DFT results

r²SCAN run on Bi in Si(001) under Br at Δμ = −0.1 eV finished: surface energy = 0.403 J/m², clearing potential = -1.07 eV, distance to a phase boundary = 0.96 eV, segregation energy = -1.94 eV
r²SCAN run on Ge in Si(001) at −4% strain under Sb at Δμ = −0.42 eV finished: surface energy = 0.844 J/m², mean surface stress = -0.864 N/m, distance to a phase boundary = 0.52 eV, segregation energy = -0.0419 eV
LDA run on P in Ge(001) at +3% strain under Te at Δμ = −0.15 eV finished: surface energy = 0.597 J/m², clearing potential = -0.619 eV, mean surface stress = 0.0159 N/m, distance to a phase boundary = 0.47 eV, segregation energy = 0.148 eV